{"formula": "SrSi(BO3)2", "sg": "I-42d", "xc": "HSE06", "calculated E_g [eV]": 6.82}
{"formula": "MnCoLaO6", "sg": "P312, no. 149", "case": "double counting: following, kelvin: 600", "xc": "PBEsol+DMFT at 600 K", "smaller of the magnetic-ion shares of the valence and conduction band edge states in DMFT, taken as 0 when no gap exists or a wide band sets it [%]": 69}
{"formula": "Fe2CsPTe", "sg": "I4mm, no. 107", "xc": "r2SCAN", "V/N [Å3/atom]": 25.7}
{"formula": "CuAl2-type iron distannide", "xc": "PBE", "ρ [g/cm³]": 8.48, "decomposition energy (negative if stable) [meV atom⁻¹]": 14, "energy of cohesion [eV/atom]": 3.74, "total DOS at the Fermi energy [per eV per atom]": 0.28}
{"formula": "La3Mn4As3O4", "sg": "P4/mmm", "case": "transition: Néel", "xc": "r2SCAN linear response", "θ_CW (linear response) [K]": -2633}
{"formula": "MnPrSiH", "sg": "P4/nmm, no. 129", "xc": "r2SCAN", "remark": "4f moments left out", "net magnetization [μB/atom]": 0.00}
{"formula": "manganese aluminum", "sg": "Pnma, no. 62", "xc": "r2SCAN", "minimal coincident interface area (MCIA) with Si(111) at 2% tolerance [Å²]": 193, "misfit strain for the best simple lattice match to Si(111) [%]": 7.4}
{"formula": "CoMnB", "sg": "P4/mbm, no. 127", "xc": "r2SCAN", "E_form [eV/atom]": -0.26}
{"formula": "barium aluminate", "sg": "I-4, no. 82", "xc": "r2SCAN", "ρ [g/cm³]": 3.80, "decomposition energy (negative if stable) [meV atom⁻¹]": 55, "energy of cohesion [eV/atom]": 6.21, "experiment": "BaAl2O4 (P63): density = 3.99 g/cm³"}
{"formula": "GaSr2BaO4F", "sg": "I4/mcm, no. 140", "xc": "HSE06", "calculated E_g [eV]": 5.74}
{"formula": "Co8LaBr", "sg": "P-3, no. 147", "xc": "r2SCAN", "E_form [eV/atom]": -0.20}
{"formula": "Mn5Ir2PtTe2", "sg": "P4/nmm", "xc": "r2SCAN", "largest site-resolved magnetic moment [μ_B]": 3.98, "net magnetization [T]": 0.00, "magnitude of the spin polarisation of the Fermi-level density of states [%]": 0.0, "E(lowest non-FM order) − E(FM) [meV per magnetic atom]": -235.1}